Computed values

monoclinic ZrO2 (P21/c), La on Zr's site next to Si on Zr's site, charge -1
functional: DFT (r2SCAN)
net atomic charge from Bader analysis for one Zr atom 4.8 Å from the center of the defect: 2.65 e